Q: What does PBEsol give for Ba3CaMg4P4H4 (space group I4mm)?
A: The energy of formation is -0.81 eV per atom.

Q: What does vdW-DF give for trigonal intermetallic Mg6RhAg2(0001) surface (space group P-3m1) (8.7 Å slab)?
A: The work function is 2.62 eV.